{"compound": "monoclinic Sc2Hf4In3N3", "space_group": "C2/c", "method": "r2SCAN meta-GGA", "mean atoms-in-molecules (AIM) charge on Sc [e]": 1.54, "mean atoms-in-molecules (AIM) charge on Hf [e]": 1.51, "mean atoms-in-molecules (AIM) charge on In [e]": -1.01, "mean atoms-in-molecules (AIM) charge on N [e]": -2.03}
{"compound": "orthorhombic Hf3NiIr2ZnGa2", "space_group": "Amm2", "method": "r2SCAN meta-GGA", "mean atoms-in-molecules (AIM) charge on Hf [e]": 1.72, "mean atoms-in-molecules (AIM) charge on Ni [e]": -0.90, "mean atoms-in-molecules (AIM) charge on Ir [e]": -1.98, "mean atoms-in-molecules (AIM) charge on Zn [e]": -0.14, "mean atoms-in-molecules (AIM) charge on Ga [e]": -0.07}
{"compound": "tetragonal Ca2Cu4GeP3", "space_group": "P-4m2", "method": "r2SCAN meta-GGA", "mean atoms-in-molecules (AIM) charge on Ca [e]": 1.42, "mean atoms-in-molecules (AIM) charge on Cu [e]": 0.05, "mean atoms-in-molecules (AIM) charge on Ge [e]": -0.09, "mean atoms-in-molecules (AIM) charge on P [e]": -0.99}
{"compound": "CoNi2Ir", "space_group": "P2/m", "method": "r2SCAN meta-GGA", "mean atoms-in-molecules (AIM) charge on Co [e]": 0.34, "mean atoms-in-molecules (AIM) charge on Ni [e]": 0.11, "mean atoms-in-molecules (AIM) charge on Ir [e]": -0.56}
{"compound": "tetragonal Sc2ZrZnC", "space_group": "P4/mmm", "method": "r2SCAN meta-GGA", "mean atoms-in-molecules (AIM) charge on Sc [e]": 1.53, "mean atoms-in-molecules (AIM) charge on Zr [e]": 1.37, "mean atoms-in-molecules (AIM) charge on Zn [e]": -2.04, "mean atoms-in-molecules (AIM) charge on C [e]": -2.38}
{"compound": "monoclinic Cs3BAs2", "space_group": "C2/c", "method": "r2SCAN+rVV10", "mean atoms-in-molecules (AIM) charge on Cs [e]": 0.74, "mean atoms-in-molecules (AIM) charge on B [e]": -0.27, "mean atoms-in-molecules (AIM) charge on As [e]": -0.97}
{"compound": "orthorhombic In2CrS4", "space_group": "Imma", "method": "r2SCAN meta-GGA", "mean atoms-in-molecules (AIM) charge on In [e]": 1.38, "mean atoms-in-molecules (AIM) charge on Cr [e]": 1.29, "mean atoms-in-molecules (AIM) charge on S [e]": -1.01}
{"compound": "orthorhombic CrFe2Ni6", "space_group": "Fmmm", "method": "r2SCAN meta-GGA", "mean atoms-in-molecules (AIM) charge on Cr [e]": 0.76, "mean atoms-in-molecules (AIM) charge on Fe [e]": 0.29, "mean atoms-in-molecules (AIM) charge on Ni [e]": -0.22}
{"compound": "tetragonal Ba2SrSnN", "space_group": "P4/mmm", "method": "r2SCAN+rVV10", "mean atoms-in-molecules (AIM) charge on Ba [e]": 1.18, "mean atoms-in-molecules (AIM) charge on Sr [e]": 1.36, "mean atoms-in-molecules (AIM) charge on Sn [e]": -1.95, "mean atoms-in-molecules (AIM) charge on N [e]": -1.78}
{"compound": "triclinic Eu3AuO6", "space_group": "P-1", "method": "r2SCAN meta-GGA", "mean atoms-in-molecules (AIM) charge on Eu [e]": 2.07, "mean atoms-in-molecules (AIM) charge on Au [e]": 1.11, "mean atoms-in-molecules (AIM) charge on O [e]": -1.22}
{"compound": "triclinic C24H30N6O6S4", "space_group": "P-1", "method": "r2SCAN+rVV10", "mean atoms-in-molecules (AIM) charge on C [e]": 0.09, "mean atoms-in-molecules (AIM) charge on H [e]": 0.24, "mean atoms-in-molecules (AIM) charge on O [e]": -1.42, "mean atoms-in-molecules (AIM) charge on N [e]": -1.33, "mean atoms-in-molecules (AIM) charge on S [e]": 1.81}
{"compound": "rhombohedral MgAu2Zn4", "space_group": "R-3m", "method": "r2SCAN meta-GGA", "mean atoms-in-molecules (AIM) charge on Mg [e]": 1.63, "mean atoms-in-molecules (AIM) charge on Au [e]": -1.33, "mean atoms-in-molecules (AIM) charge on Zn [e]": 0.26}
{"compound": "Rb3NaNp2Se6", "space_group": "C2/m", "method": "r2SCAN+rVV10", "mean atoms-in-molecules (AIM) charge on Rb [e]": 0.79, "mean atoms-in-molecules (AIM) charge on Na [e]": 0.86, "mean atoms-in-molecules (AIM) charge on Np [e]": 1.94, "mean atoms-in-molecules (AIM) charge on Se [e]": -1.18}
{"compound": "rhombohedral SrMgIn2I6", "space_group": "R3", "method": "r2SCAN+rVV10", "mean atoms-in-molecules (AIM) charge on Sr [e]": 1.54, "mean atoms-in-molecules (AIM) charge on Mg [e]": 1.69, "mean atoms-in-molecules (AIM) charge on In [e]": 0.66, "mean atoms-in-molecules (AIM) charge on I [e]": -0.76}
{"compound": "tetragonal SrAg4Zn2", "space_group": "I4/mmm", "method": "r2SCAN meta-GGA", "mean atoms-in-molecules (AIM) charge on Sr [e]": 1.37, "mean atoms-in-molecules (AIM) charge on Ag [e]": -0.41, "mean atoms-in-molecules (AIM) charge on Zn [e]": 0.14}
{"compound": "triclinic C10H12CdCl2CuN4O7", "space_group": "P-1", "method": "r2SCAN+rVV10", "mean atoms-in-molecules (AIM) charge on Cu [e]": 1.20, "mean atoms-in-molecules (AIM) charge on Cd [e]": 1.28, "mean atoms-in-molecules (AIM) charge on C [e]": 0.81, "mean atoms-in-molecules (AIM) charge on O [e]": -1.24, "mean atoms-in-molecules (AIM) charge on N [e]": -1.30, "mean atoms-in-molecules (AIM) charge on H [e]": 0.39}